At the TASK on r2SCAN geometries level, the P-4m2 phase of Si3Ge with indium substituted for 1.04% of its silicon atoms (3.8×10²⁰ dopants per cm³) (ordered alloy, periodic array of neutral dopants, site beside 2 Si and 2 Ge, at the undoped r2SCAN lattice, site symmetry mm2, no spin-orbit coupling) (remark: the same calculation in HSE06 missed its lab check; another form is close in energy, and other methods may prefer it) shows a m*_opt along c (rigid-band model of the undoped host at the same hole density) of 0.293 m0 and a m_opt,⊥c of the pristine host under rigid-band hole doping to the same carrier concentration of 0.296 m0.
According to r2SCAN, Ta-doped InGaZnO4 (R3m, 6.25% of Ga sites, 7.7×10²⁰ cm⁻³) (crystal with separate Ga and Zn layers, neutral dopants in a periodic supercell, undoped r2SCAN lattice parameters, without SOC) (remark: the same calculation in HSE06 missed its lab check) has a free-carrier optical mass for light polarised along c (rigid-band host, equal electron concentration) of 0.606 m0 and an in-plane (⊥ c) electron optical mass for the rigid-band host at equal carrier concentration of 0.458 m0.
At the TASK on r2SCAN geometries level, InGaZnO4 (R3m) with Zr on 11.1% of the In sites (1.4×10²¹ cm⁻³) (crystal with Ga and Zn in separate layers, periodic array of neutral dopants, at the undoped r2SCAN lattice, no spin-orbit coupling) (remark: the same calculation in HSE06 missed its lab check) shows a free-carrier optical mass for light polarised along c (rigid-band host, equal electron concentration) of 0.557 m0 and an in-plane (⊥ c) electron optical mass for the rigid-band host at equal carrier concentration of 0.444 m0.
At the LAK on r2SCAN geometries level, bulk GaN (P63mc) in which selenium occupies 2.78% of the nitrogen positions (impurity density 1.2×10²¹ cm⁻³) (periodic neutral impurities, r2SCAN lattice of the undoped host, spin-orbit coupling neglected) (remark: the same calculation in HSE06 missed its lab check) shows a free-carrier optical mass for light polarised along c (rigid-band host, equal electron concentration) of 0.427 m0 and an in-plane (⊥ c) electron optical mass for the rigid-band host at equal carrier concentration of 0.478 m0.